First-principles data

crystal; system; theory; result; expt.
Cl; sheet; LDA; calculated band gap 0.00 eV; -
rutile magnesium fluoride; using the FeF2 cell parameters; MACE-MPA-0 (machine-learned potential); bulk modulus B 50 GPa; unstrained MgF2 (P42/mnm): bulk modulus 101.9 GPa (adiabatic)